{"compound": "clean TiN (100) facet", "system": "reaction Ru(tmm)(CO)3 → Ru(tmm)(CO)2* + CO* (Ru(tmm)(CO)3 = tricarbonyl(trimethylenemethane)ruthenium) at a full inhibitor layer of 1,3-diisopropylimidazol-2-ylidene (bound by IiPr → C9H15N2* + ½ H2; 1.7 per nm²), A = 1.78 nm² per cell", "method": "optB88-vdW//r²SCAN+rVV10", "remark": "not checked against measurements; from a constrained structure, not a true saddle", "transition-state energy (relative to the separated reactants) [eV]": 0.06, "shift of the transition-state energy by the inhibitor (inhibited less uninhibited surface, each at its best site) [eV]": 0.63}
{"compound": "clean Ru(0001) surface", "system": "reaction Ru(acac)3 → C15H20O6Ru* + H* (by C-H scission; Ru(acac)3 = tris(acetylacetonato)ruthenium) at a full inhibitor layer of butanethiol (bound by BuSH → C4H9S* + ½ H2; 5.7 per nm²), supercell area 1.57 nm², p_gas = 10 Pa", "method": "transition-state theory on r²SCAN+rVV10", "remark": "not checked against measurements; a surface atom is drawn up, over an unknown barrier; from a constrained structure, not a true saddle; the final products' energy is unknown; with estimated vibrations", "log10 of the net rate per site in s⁻¹, ignoring competing reactions (150 °C)": -47.0, "log10 of the net rate per site in s⁻¹, ignoring competing reactions (250 °C)": -39.3, "log10 of the net rate per site in s⁻¹, ignoring competing reactions (350 °C)": -34.0}
{"compound": "clean Co(0001) surface", "system": "reaction HfCl4 → HfCl3* + Cl* at a full inhibitor layer of trimethoxy(propyl)silane (bound by Si(nPr)(OMe)3 → SiC6H15O3* + ½ H2; 1.4 per nm²), less one molecule per cell,, A = 1.47 nm² per cell", "method": "r²SCAN+rVV10", "remark": "not checked against measurements; from a constrained structure, not a true saddle", "transition-state energy (relative to the separated reactants) [eV]": -2.28, "activation barrier (from the adsorbed state) [eV]": 0.07, "shift of the transition-state energy by the inhibitor (inhibited less uninhibited surface, each at its best site) [eV]": -0.21}
{"compound": "clean Cu(111) surface", "system": "reaction Mn(EtCp)2 → Mn(EtCp)* + EtCp* (Mn(EtCp)2 = bis(ethylcyclopentadienyl)manganese), A = 0.88 nm² per cell", "method": "rev-vdW-DF2//r²SCAN+rVV10", "remark": "not checked against measurements; the gas's spin state is unsure", "reaction energy (from the separated reactants to the adsorbed products) [eV]": -2.18}
{"compound": "SiOCH, modeled as methylated amorphous SiO₂ with 2.8 Si-CH₃ and 1.4 OH per nm²", "system": "reaction [C7H17NO2Si]H* + Ru(EtCp)2 → [C7H17NO2Si]Ru(EtCp)* + EtCpH (Ru(EtCp)2 = bis(ethylcyclopentadienyl)ruthenium) at a full inhibitor layer of (3-aminopropyl)triethoxysilane (bound by APTES + H* → SiC7H18NO2* + C2H6O; 0.7 per nm²), supercell area 1.45 nm², p_gas = 10 Pa", "method": "transition-state theory on ωB97M-V//r²SCAN+rVV10", "remark": "not checked against measurements; an unconfirmed saddle; one patch of a glass that a learned potential made; the slab may have a lower form; with estimated vibrations", "Arrhenius activation energy of the reaction from the adsorbed state (250 °C) [eV]": 2.64, "log10 of the rate constant of the reaction from the adsorbed state in s⁻¹ (250 °C)": -12.3, "log10 of the reaction probability per collision (250 °C)": -23.0}
{"compound": "fluorine-functionalized amorphous HfO₂ at a coverage of 6.7 F/nm²", "system": "reaction Ru(tmm)(CO)3 → Ru(tmm)(CO)2* + CO (Ru(tmm)(CO)3 = tricarbonyl(trimethylenemethane)ruthenium), supercell area 1.19 nm², p_gas = 10 Pa", "method": "transition-state theory on ωB97M-V//r²SCAN+rVV10", "remark": "r2SCAN+rVV10 missed its lab check on sticking probabilities; one patch of a glass that a learned potential made; the slab has a lower form", "Arrhenius activation energy of the reaction from the adsorbed state (250 °C) [eV]": 1.82, "log10 of the rate constant of the reaction from the adsorbed state in s⁻¹ (250 °C)": -4.8, "log10 of the reverse rate constant in s⁻¹ (250 °C)": 10.3, "log10 of the reaction probability per collision (250 °C)": -13.0}
{"compound": "W(110) with a (2×1) overlayer of 0.5 ML O in threefold hollow sites", "system": "HfCl4 adsorbed on a full inhibitor layer of butanethiol (bound by BuSH → C4H9S* + ½ H2; 5.3 per nm²), less one molecule per cell,, A = 1.70 nm² per cell", "method": "rev-vdW-DF2//r²SCAN+rVV10", "remark": "not checked against measurements; the adsorbed precursor has a lower state, perhaps behind a barrier; the reference layer relaxed to a lower form", "molecular adsorption energy (negative if bound) [eV]": -0.44}